Simulation summary

## amorphous In-Ga-Zn oxide (In:Ga:Zn = 3:1:1), In atom (with a share of the trapped electrons; neighbours O at 2.08, 2.14 and 2.17 Å; nearest metal In at 2.93 Å; 5.39 Å from the defect) at interstitial H (charge -1; as a hydroxyl; nearest metals Ga at 2.5 Å, In at 2.6 Å, In at 2.6 Å, Ga at 2.6 Å and In at 3.1 Å)
HSE06 on r²SCAN geometries results
remark: such values missed their lab check, which had only other elements; a learned potential made the glass; metals trap two of the electrons, and in HSE06 such forms are almost never as stable as charge +1
quadrupole coupling C_Q of ¹¹⁵In: -268 MHz
field-gradient asymmetry η: 0.47

## wurtzite AlN (P63mc), Sc on Al's site next to interstitial H, net spin 1 μB at charge 0 and 0 μB at charge -1
DD-r²SCAN results
remark: one charge is never the lowest (negative U)
mass-weighted displacement ΔQ between the charge states (0/-1): 1.47 amu^½ Å
largest displacement of an atom between the charge states (0/-1): 0.27 Å

## magnesium oxide, Cu_{Mg} center, charge 0, spin 1/2, about D4h symmetry, nucleus: O with 5 Mg at 2.06 to 2.10 Å and 1 Cu at 2.16 Å, 2.16 Å from the atom with the most spin, mean of 4 alike
r²SCAN on HSE06 geometries results
quadrupole coupling eQVzz/h of ¹⁷O: -1.11 MHz
net spin on the atom (in its Voronoi cell): 0.026 electrons

## fully H-terminated diamond (111), i.e. one H atop each top-layer C, ordered monolayer of the alkene C6H12 (C-H* + R-CH=CH2 → C-CH2CH2R*, R = butyl), Γ = 4.56 molecules nm⁻², 1/cell
rev-vdW-DF2 results
remark: not checked against measurements
reaction energy per molecule (from the uncoated surface and the gas, negative if favourable): -0.66 eV
reaction energy per area (from the uncoated surface and the gas, negative if favourable): -3.0 eV/nm²

## α-cristobalite SiO₂(101) with a single-silanol surface concentration of 4.9 × 10¹⁴ cm⁻², reaction O-AlMe2* + H2O2 → O-AlMe(OMe)* + H2O (oxidant's insertion; following O-H* + AlMe3 → O-AlMe2* + CH4; the grafted Al is bonded to one O and one OH of the surface), 1.63 nm² surface cell
rev-vdW-DF2//r²SCAN+rVV10 results
remark: not checked against measurements; a lower path may exist
activation barrier (from the adsorbed state): 0.44 eV
transition-state energy (relative to the separated reactants): -0.37 eV
reverse barrier (from an intermediate): 4.54 eV
overall barrier (largest rise from any state to a later one, desorption included): 1.03 eV

## IrSi (Pnma), Au migration by the vacancy mechanism, on Ir's site, paired with a vacancy of Ir, axes b < a < c
r2SCAN results
remark: not checked against measurements; an upper bound; activation energies built on it missed their lab check
migration barrier (along [010]): 3.20 eV
upper bound on the migration barrier (within the (001) plane): 3.38 eV
upper bound on the migration barrier (in all three dimensions): 3.39 eV
top of the highest hop in which the guest moves (above the lowest guest-vacancy pair): 2.81 eV

## monoclinic hafnium oxide (P2₁/c), Va_{Hf}–S_{O}, charge -1, spin 1/2, on the O site with 3 Hf at a mean 2.08 Å, about C1 symmetry, nucleus: O with 1 S at 1.61 Å and 2 Hf at 2.12 to 2.32 Å, 1.61 Å from the atom with the most spin
r²SCAN on HSE06 geometries results
remark: this charge is never the stable one; in a test radical the isotropic part was over 25% off the all-electron value
isotropic ¹⁷O hyperfine coupling a: -17.5 MHz
axial ¹⁷O hyperfine coupling b (A∥ = a + 2b): -16.5 MHz

## 1.56 at.% Se-substituted Si (Fd-3m, impurity density 7.7×10²⁰ cm⁻³), periodic dopants in the neutral charge state, lattice vectors of the r2SCAN-relaxed undoped host, spin-orbit effects omitted
TASK on r²SCAN geometries results
remark: not checked against measurements
calculated band gap of the undoped host: 1.024 eV